First-principles data

CdCl9K3Mg2 (P-3m1) was studied in HSE06, where its calculated minimum direct band gap equals 5.04 eV and its calculated band gap in the presence of spin-orbit coupling equals 4.85 eV.

Within HSE06, CaCrIrO6 (P-31c) is found to have a calculated minimum direct band gap of 1.32 eV.

Within HSE06, Am3K2O6 (C2/m) is found to have a calculated minimum direct band gap of 0.52 eV.

C21H10BrClMnNO4 (P-1) was studied in r2SCAN+rVV10, where its calculated minimum direct band gap equals 1.23 eV.

Within HSE06, SSe3Zr2 (Pmn2_1) is found to have a calculated minimum direct band gap of 1.23 eV, a calculated band gap in the presence of spin-orbit coupling of 1.05 eV and a calculated SOC-corrected minimum direct gap of 1.11 eV.

Cs3Pu2ScSe6 (C2/m) was studied in HSE06, where its calculated minimum direct band gap equals 2.44 eV.

S4TiZr (P2/m) was studied in HSE06, where its calculated minimum direct band gap equals 1.30 eV and its calculated band gap in the presence of spin-orbit coupling equals 1.04 eV.

Cd2CsF6K (P4/mmm) was studied in HSE06, where its calculated minimum direct band gap equals 6.84 eV and its calculated band gap in the presence of spin-orbit coupling equals 5.27 eV.